* bare m-HfO2(-111) surface, surface Hf atom (bonded to 6 O, and to N of the adsorbate; 1.4 Å below the adsorbate-free surface's top heavy atom) beside intact adsorbed trisilylamine, coverage 0.76 per nm²: r2SCAN+rVV10 (remark: at best metastable, as a reacted form is lower) shortest bond length Hf-O 2.07 Å, longest bond length Hf-O 2.19 Å, bond length Hf-N (to the adsorbate) 2.43 Å